According to optB88-vdW//rev-vdW-DF2, the dissociation of adsorbed CH3CH2I into adsorbed CH2CH2I and H on CH3-precovered Ru(0001) (5.9 CH3 per nm²) (lateral cell area: 1.02 nm²) (remark: not checked against measurements; an adsorbed state may be short-lived) has a reaction energy with each species adsorbed separately of 0.24 eV.
At the rev-vdW-DF2 level, cyclo[CH(O)CHCHCHCHCH]_ads → cyclo[CCHCH(O)CHCHCH]_ads + H_ads at the molybdenum (321) surface (remark: not checked against measurements) shows a reaction energy with each species adsorbed separately of -0.06 eV.
According to rev-vdW-DF2//r2SCAN+rVV10, the reaction SiMe2(tBu)(NMe2) → SiMe2(tBu)* + NMe2* (SiMe2(tBu)(NMe2) = (tert-butyl)(dimethylamino)dimethylsilane) on bare TiN(100) (1.16 nm² cell) (remark: not checked against measurements) has an energy change of reaction from isolated reactants to adsorbed products of -0.23 eV.
According to HSE06-D3(BJ)//r2SCAN+rVV10, the reaction O-SiMe3* + Hf(NEtMe)4 → O-Hf(NEtMe)3* + SiMe3(NEtMe) (inhibitor's displacement; following O-H* + SiMe3(NMe2) → O-SiMe3* + HNMe2; the grafted Si is bonded to one O of the surface) on α-cristobalite SiO2(101) with 4.9 single silanols per nm² (1.63 nm² cell) (remark: not checked against measurements; other bonds change too) has an energy change on going from the separated reactants to the separated products of -1.86 eV and a ΔE_rxn from the separated reactants to the adsorbed products, prior to desorption of -0.78 eV.
At the rev-vdW-DF2//r2SCAN+rVV10 level, the reaction SiH2Cl* → SiH2* + Cl* (decomposition of an adsorbed fragment; the group's Cl moves to a surface Si atom that is three or more bonds from its site, and its Si atom bonds to a surface Si atom that is two bonds from its site) at the two atoms of one dimer (Si-SiH2Cl and Si-Cl) on otherwise unpassivated Si(001)-(2×1) (lateral cell area of 2.36 nm²) (remark: not checked against measurements; a state with two lone dangling bonds may have a lower, spin-polarized form) shows a ΔE_rxn of -0.35 eV.
At the RPBE//rev-vdW-DF2 level, dissociation of adsorbed CCCC into 2 adsorbed C2 on the Al-terminated RuAl(100) surface (remark: not checked against measurements) shows a reaction energy with each species adsorbed separately of 0.13 eV.
According to rev-vdW-DF2//r2SCAN+rVV10, the reaction aniline → NHPh* + H* (by N-H scission) on bare copper(110) (slab cell with a surface area of 1.08 nm²) (remark: not checked against measurements) has a reaction energy to the adsorbed products relative to the separated reactants (annealed surface) of -0.96 eV.
At the HSE06-D3(BJ)//r2SCAN+rVV10 level, the reaction O-H* + MoCl5 → O-MoCl4* + HCl at a full inhibitor layer of HCOOH (bound by HCOOH + OH* → CHO2* + H2O; 4.5 per nm²) on a-Al2O3 slab with 7.2 surface OH per nm² (slab cell with a surface area of 1.11 nm²) (remark: not checked against measurements; one patch of a glass that a learned potential made; other bonds change too; the slab has a lower form) shows an energy change of reaction from isolated reactants to adsorbed products of -0.37 eV and a ΔEr for non-interacting reactants going to non-interacting products of 0.02 eV.
At the RPBE//r2SCAN+rVV10 level, the reaction O-H* + InMe3 → O-InMe2* + CH4 (first ligand exchange) on hydroxylated TiO2 (anatase) (001), 4.7 terminal OH/nm^2 (lateral cell area of 1.28 nm²) (remark: not checked against measurements; other bonds change too) shows an energy change on going from the separated reactants to the separated products of -1.29 eV, a ΔE_rxn from the separated reactants to the adsorbed products, prior to desorption of -1.15 eV and an energy of desorption of the gaseous product of -0.15 eV.
At the RPBE//rev-vdW-DF2 level, the surface reaction SiHOC(CF3)(CHC(CF3)(O))(ads) → hfac(ads) + SiH(ads) on Ir(211) (hfac: hexafluoroacetylacetonate) (remark: not checked against measurements) shows a reaction energy with each species adsorbed separately of -0.99 eV.
At the r2SCAN+rVV10 level, the reaction Si-H + H2S → Si-SH + H2 of one molecule with one Si-H bond in non-crystalline SiCN hydrogenated to 39 at.% H (cell formula Si36N22C28H54) (lowest located in a site search for this bond type) (remark: this method missed its lab check on reaction energies; the glass is a bond-switching model) shows a final-state energy relative to the free reactant molecule and pristine glass (by-product in the gas phase, negative if exoergic) of -0.83 eV.
According to optB88-vdW//rev-vdW-DF2, CH2NCH2(ads) → CH2N(ads) + CH2(ads) on mixed-terminated (Hf/N) HfN(100) (remark: not checked against measurements; the program warned about an electronic state) has a reaction energy with each species adsorbed separately of 0.26 eV.